{"formula": "Ti2CBi", "sg": "Pmmn, orthorhombic", "xc": "r²SCAN+rVV10", "Ti 3d orbital occupancy per atom": 2.8, "centre of gravity of the occupied Ti 3d states with respect to the Fermi energy [eV]": -2.50, "C 2p orbital occupancy per atom": 3.4, "centre of gravity of the occupied C 2p states with respect to the Fermi energy [eV]": -3.78, "Bi 6s orbital occupancy per atom": 1.8, "centre of gravity of the occupied Bi 6s states with respect to the Fermi energy [eV]": -11.07}